compound  space group  system  method  remark  result
InGaSSe  R3m  -1.6% biaxial strain in the (0001) plane  HSE06+D3  -  strain normal to the (0001) plane 0.737 %
Co9AuSn2  P-3m1, trigonal  -  DFT (r2SCAN)  -  density of states within about 0.4 eV of the Fermi level 0.792 states/eV per atom; spin polarisation near the Fermi level -60.09 %; largest spin moment on one atom 2.107 μB
ordered ZnSe0.125Te0.875  Pmm2, orthorhombic  +1.2% [100]/[001] shear strain  DFT (PBEsol)  -  onset of strong absorption (10 per μm) 2.406 eV; reflectance at 589 nm 31.41 %; refractive index at 589 nm 3.531; refractive index at 193 nm 1.447
Mn4CoIr7  C2  -  MACE-MPA-0 (machine-learned potential)  not the ground state  bulk modulus 234 GPa